DFT results

In the lab, GeS2 (phase not stated) shows a density of 2.94 g/cm³ (287 K) and a cohesive energy of 3.63 eV per atom (heats of formation). According to r2SCAN, GeS2 (germanium disulphide) (space group #122) has a mass density of 1.57 g/cm3, a formation energy with respect to competing phases of 18 meV per atom and a cohesive energy of the solid of 3.62 eV per atom. At the r2SCAN+D4 level, Ta3V3MoSe14 (space group #146) shows a mass density of 6.89 g/cm3 and a formation energy with respect to competing phases of 31 meV per atom. At the r2SCAN level, the (101) surface of CaNb2Ga4 (space group I4/mmm) shows a surface energy per unit area of 1.40 J/m^2. According to r2SCAN, La2Pd6Si(101) surface (space group #71) has a surface energy per unit area of 1.11 J/m^2. At the r2SCAN level, the (100) surface of CuVS3 (space group C2221) shows an ionization potential (IP) of 6.48 eV. At the r2SCAN+rVV10 level, RaGe3 (space group #166) shows a formation energy from the elements of -0.33 eV per atom. At the r2SCAN level, Cd2Ti4N3 (space group #187) (face: (1 0 6)) shows an area-weighted mean surface energy from the Wulff construction of 1.11 J/m^2, a proportion of the equilibrium particle surface occupied by the dominant facet type of 54 %, a Wulff shape flatness of 2.25, an elongation ratio of the Wulff shape of 1, a sphericity of the Wulff shape of 0.78 and an E_f of a 5 nm nanoparticle of -1.230 eV per atom. At the r2SCAN level, CmHf6N9 (space group R-3) shows an atomic volume of 14.2 Å³/atom. According to r2SCAN+rVV10, ZnAl2SnAs4(102) surface (space group #121) has an ionization potential (IP) of 5.38 eV. At the r2SCAN level, In2Sn2O7(111) surface (space group #227) (remark: may be polar) shows a surface energy per unit area of 1.26 J/m^2. According to r2SCAN, Sc4Ti2C5 (space group C2/m) has a bulk modulus B0 of 146 GPa. According to r2SCAN, γ-Si3N4 (space group Fd-3m) (remark: no self-trapped carrier was found) has an energy gain upon hole self-trapping of 0.00 eV. At the r2SCAN+D3 level, ordered K0.5Na0.5H2N3O9 (space group #1) shows a calculated VBM–CBM gap of 3.28 eV. At the r2SCAN+rVV10 level, Cs5RbPtTe2(001) surface (space group #62) shows an ionization potential (IP) of 2.97 eV. According to HSE06, K2Ge2O5 (potassium digermanate) (space group #14) has a calculated VBM–CBM gap of 4.94 eV. According to r2SCAN, Ni3Ga2Al (space group #187) has a shear modulus of elasticity of 85 GPa and an E of 213 GPa.